Simulation summary

surface reaction BHOC(CF3)(CHC(CF3)(O))(ads) → hfac(ads) + BH(ads) on Ir(100), hfac: hexafluoroacetylacetonate / r²SCAN+rVV10//rev-vdW-DF2 (remark: the same calculation in rev-vdW-DF2 missed its lab check) / transition-state energy relative to the adsorbed reactant: 0.63 eV
elementary step Al(CH2CHCH2)(C2H5)* + * → Al(CH2CHCH2)* + C2H5* on Al-terminated NiAl(100) / rev-vdW-DF2 (remark: this method missed its lab check; the barrier may be far too high, as the path may not begin at the reactant's lowest pose) / transition-state energy relative to the adsorbed reactant: 0.99 eV
Al(CH3O)I2* → Al(CH3O)I* + I* on D0₂₃-ZrAl3(110), Al-terminated / RPBE//rev-vdW-DF2 / transition-state energy relative to the adsorbed reactant: 0.04 eV / transition-state level on the energy profile, with the gas-phase reactant as zero: -1.90 eV
the reaction Al(CH3)2Cl2* → Al(CH3)Cl2* + CH3* on Al/Cu-terminated θ-CuAl2(101) / optB88-vdW//rev-vdW-DF2 (remark: the same calculation in rev-vdW-DF2 missed its lab check; DFT didn't follow the whole path) / transition-state energy relative to the adsorbed reactant: 0.77 eV
the reaction SiOC(CH3)(CHC(CH3)(O))* → acac* + Si* on Sc/Si-terminated ScSi(010) (axes c < a < b), acac: acetylacetonate / RPBE//rev-vdW-DF2 / transition-state energy relative to the adsorbed reactant: 0.12 eV
CH3CH2I* dissociation to CH2CH2I* and H* on the Ru(0001) surface at a Cp precoverage of 1.9 nm⁻², surface cell area 1.59 nm² / r²SCAN+rVV10//rev-vdW-DF2 (remark: the same calculation in rev-vdW-DF2 missed its lab check on clean surfaces' barriers; the saddle is mainly another motion than the bond's breaking; a reactant or product has no intact minimum; further bonds break past the saddle) / transition-state energy relative to the adsorbed reactant: 0.16 eV
SiF(CH3)3(a) → Si(CH3)3(a) + F(a) on the Pt(111) facet / rev-vdW-DF2 (remark: this method missed its lab check) / transition-state energy relative to the adsorbed reactant: 1.38 eV / transition-state level on the energy profile, with the gas-phase reactant as zero: 0.91 eV
reaction HfH(cyclo[CCHCHCHCH])(Cp)* → Hf(cyclo[CCHCHCHCH])(Cp)* + H* on Hf/N-terminated HfN(100) / r²SCAN+rVV10//rev-vdW-DF2 (remark: the same calculation in rev-vdW-DF2 missed its lab check) / transition-state energy relative to the adsorbed reactant: 1.23 eV
the reaction Al(CH3)3Cl* → Al(CH3)3* + Cl* on Al-terminated Al3Ta(110) precovered with 8.6 C per nm², 1.4 nm² cell / RPBE//rev-vdW-DF2 (remark: the surface itself rearranges; the layer rearranges into a lower form than its reference; the layer has a lower arrangement that the search missed; counts from the reactant's rearranged layer; may include a further rebuilding of the surface) / transition-state energy relative to the adsorbed reactant: 0.33 eV
the reaction Ta(CH3OH)(CH3O)2(NH2)* → Ta(CH3O)2(NH2)* + CH3OH* on N-terminated ε-TaN(10-11) / rev-vdW-DF2 (remark: this method missed its lab check) / transition-state energy relative to the adsorbed reactant: 0.36 eV
the reaction Ru(CO)4* → Ru(CO)3* + CO* on Ru/Si-terminated CsCl-type RuSi(110) precovered with 10.3 H per nm², 0.97 nm² cell / r²SCAN+rVV10//rev-vdW-DF2 (remark: the same calculation in rev-vdW-DF2 missed its lab check on clean surfaces' barriers; the layer rearranges into a higher form than its reference, and a lower one may exist; it may split as it lands; only an estimate, as no saddle converged) / transition-state energy relative to the adsorbed reactant: 0.16 eV
reaction Al(N(CH3)2)(acac)* → Al(acac)* + N(CH3)2* on Al-terminated Ni2Al3(10-11), acac: acetylacetonate / r²SCAN+rVV10//rev-vdW-DF2 (remark: the same calculation in rev-vdW-DF2 missed its lab check) / transition-state energy relative to the adsorbed reactant: 0.95 eV
reaction Al(N(CH3)2)3* → Al(N(CH3)2)2* + N(CH3)2* on Al-terminated RuAl(100) precovered with 1.9 dmbd per nm², 1.61 nm² cell, dmbd: 2,3-dimethylbutadiene / rev-vdW-DF2 (remark: this method missed its lab check on clean surfaces' barriers; the layer rearranges into a higher form than its reference, and a lower one may exist) / transition-state energy relative to the adsorbed reactant: 1.48 eV / transition-state level on the energy profile, with the gas-phase reactant as zero: 0.77 eV
the reaction Si2H6* → 2 SiH3* on Si-terminated NiSi2(111) precovered with 7.8 CO per nm², 1.15 nm² cell / r²SCAN+rVV10//rev-vdW-DF2 (remark: the same calculation in rev-vdW-DF2 missed its lab check on clean surfaces' barriers; the surface itself rearranges; the layer rearranges into a lower form than its reference; the layer has a lower arrangement that the search missed; counts from the reactant's rearranged layer; the top may be too high, as its layer is in a higher form than the reactant's; the layer is metastable) / transition-state energy relative to the adsorbed reactant: 1.43 eV
CH3C(CH2)CH3(a) → CH3C(CH)CH3(a) + H(a) on the Si-terminated (110) face of Mo5Si3 / optB88-vdW//rev-vdW-DF2 (remark: the same calculation in rev-vdW-DF2 missed its lab check) / transition-state energy relative to the adsorbed reactant: 0.83 eV / transition-state level on the energy profile, with the gas-phase reactant as zero: -0.54 eV
reaction cyclo[C(CH3)(Si)CHCHCHCH]* → (MeCp)* + Si* on Si-terminated ZrSi2(021) (axes c < a < b) / r²SCAN+rVV10//rev-vdW-DF2 (remark: the same calculation in rev-vdW-DF2 missed its lab check) / transition-state energy relative to the adsorbed reactant: 0.28 eV
reaction Pt(CH3)2(CO)2* → Pt(CH3)(CO)2* + CH3* on Si-terminated PtSi(011) (axes b < a < c) precovered with 15.8 Si per nm², surface cell area 1.58 nm² / rev-vdW-DF2 (remark: this method missed its lab check on clean surfaces' barriers; the surface itself rearranges; the barrier may be too high, as the path starts above the reactants' lowest state; the search may have missed a lower arrangement of the layer) / transition-state energy relative to the adsorbed reactant: 0.63 eV
TiCl4* → TiCl3* + Cl* over Al-terminated Al3Ti(110) in the presence of 3.6 CH3CH(CH2)CH3 per nm², surface cell area 1.4 nm² / RPBE//rev-vdW-DF2 (remark: the layer rearranges into a higher form than its reference, and a lower one may exist; getting through the layer probably has a higher barrier; the reactant is unbound in this method, so this means little) / transition-state energy relative to the adsorbed reactant: 2.44 eV
reaction TiCpCl3* → Ti(cyclo[CCHCHCHCH])Cl3* + H* on Al-terminated γ-TiAl(110) precovered with 5.8 C2H5 per nm², surface cell area 1.37 nm² / rev-vdW-DF2 (remark: this method missed its lab check on clean surfaces' barriers; the surface itself rearranges; may include a further rebuilding of the surface) / transition-state energy relative to the adsorbed reactant: 2.76 eV / transition-state level on the energy profile, with the gas-phase reactant as zero: 2.19 eV
reaction C2H6* → 2 CH3* on Al/Cu-terminated η2-CuAl(001) (axes b < c < a) / r²SCAN+rVV10//rev-vdW-DF2 (remark: the same calculation in rev-vdW-DF2 missed its lab check) / transition-state energy relative to the adsorbed reactant: 2.32 eV / transition-state level on the energy profile, with the gas-phase reactant as zero: 2.08 eV
reaction Co(EtCp)2* → Co(cyclo[C(CHCH3)CHCHCHCH])(EtCp)* + H* on Si-terminated CoSi2(111) precovered with 4.7 I per nm², surface cell area 1.49 nm² / rev-vdW-DF2 (remark: this method missed its lab check on clean surfaces' barriers; includes a transfer of charge that depends on the cell, and is probably overstated) / transition-state energy relative to the adsorbed reactant: 1.11 eV
MoO2Br2* → MoO2Br* + Br* over Si-terminated Mo3Si(110) in the presence of 7.4 CH3 per nm², surface cell area 1.35 nm² / r²SCAN+rVV10//rev-vdW-DF2 (remark: the same calculation in rev-vdW-DF2 missed its lab check on clean surfaces' barriers; the surface itself rearranges; the layer rearranges into a higher form than its reference, and a lower one may exist; the layer has a lower arrangement that the search missed) / transition-state energy relative to the adsorbed reactant: 0.82 eV
the reaction SiH2I2* → SiHI2* + H* on Ni-terminated δ-Ni2Si(100) (axes b < a < c) precovered with 2.9 CH2CHCH2 per nm², 1.05 nm² cell / optB88-vdW//rev-vdW-DF2 (remark: the same calculation in rev-vdW-DF2 missed its lab check on clean surfaces' barriers; the layer rearranges into a higher form than its reference, and a lower one may exist; it may split as it lands) / transition-state energy relative to the adsorbed reactant: 0.06 eV
the reaction CHCCHCHO* → CHCHCCH* + O* on Rh(100) / RPBE//rev-vdW-DF2 / transition-state energy relative to the adsorbed reactant: 1.10 eV
reaction MoO2(acac)2* → MoO2(CH3C(O)CHC(CH2)O)(acac)* + H* on Mo(321), acac: acetylacetonate / RPBE//rev-vdW-DF2 (remark: the barrier may be far too high, as the path may not begin at the reactant's lowest pose) / transition-state energy relative to the adsorbed reactant: 0.42 eV
Cl loss from WCl5* to give WCl4* and Cl* on the Si-terminated (112) facet of tetragonal-phase WSi2 already carrying 5.6 I adatoms per nm², surface cell area 1.24 nm² / RPBE//rev-vdW-DF2 (remark: the surface itself rearranges; the layer rearranges into a higher form than its reference, and a lower one may exist; the layer has a lower arrangement that the search missed; may include a further rebuilding of the surface; the reactant is unbound in this method, so this means little; the top lies below the separated reactants or products) / transition-state energy relative to the adsorbed reactant: -0.16 eV
SiBrN(CH3)2* dissociation into SiN(CH3)2* and Br* on the Si-terminated C49-TiSi2(021) surface (a < c < b) / r²SCAN+rVV10//rev-vdW-DF2 (remark: the same calculation in rev-vdW-DF2 missed its lab check) / transition-state energy relative to the adsorbed reactant: 0.59 eV
decomposition of SiCl4* to SiCl3* + Cl* on Co/Si-terminated CoSi(100) preloaded with 6.8 Cl/nm², surface cell area 1.17 nm² / optB88-vdW//rev-vdW-DF2 (remark: the same calculation in rev-vdW-DF2 missed its lab check on clean surfaces' barriers; the surface itself rearranges; the layer rearranges into a higher form than its reference, and a lower one may exist; DFT didn't follow the whole path) / transition-state energy relative to the adsorbed reactant: 1.86 eV / transition-state level on the energy profile, with the gas-phase reactant as zero: 1.34 eV
MoO(HCl)(NH2)Cl3* dissociation to MoO(NH2)Cl3* + HCl* on β-Mo2N(001) (Mo/N termination) / r²SCAN+rVV10//rev-vdW-DF2 (remark: the same calculation in rev-vdW-DF2 missed its lab check; only an estimate, as no saddle converged) / transition-state energy relative to the adsorbed reactant: 0.33 eV
reaction SiH2I2* → SiH2I* + I* on Si-terminated IrSi(011) (axes b < a < c) precovered with 2.5 CH2CHCH2 per nm², surface cell area 1.57 nm² / r²SCAN+rVV10//rev-vdW-DF2 (remark: the same calculation in rev-vdW-DF2 missed its lab check on clean surfaces' barriers; it may split as it lands; the saddle is mainly another motion than the bond's breaking) / transition-state energy relative to the adsorbed reactant: 0.85 eV
the reaction CH2NH2* → CH2NH* + H* on Ni/Si-terminated NiSi(010) (axes b < a < c) / r²SCAN+rVV10//rev-vdW-DF2 (remark: the same calculation in rev-vdW-DF2 missed its lab check) / transition-state energy relative to the adsorbed reactant: 0.96 eV
reaction ScCp2Cl* → Sc(cyclo[CCHCHCHCH])CpCl* + H* on Al/Sc-terminated Al3Sc(111) precovered with 10.3 Sc per nm², surface cell area 2.03 nm² / r²SCAN+rVV10//rev-vdW-DF2 (remark: the same calculation in rev-vdW-DF2 missed its lab check on clean surfaces' barriers; the program warned about an electronic state; an adsorbed state may be short-lived; it may split as it lands; the surface itself rearranges) / transition-state energy relative to the adsorbed reactant: 0.13 eV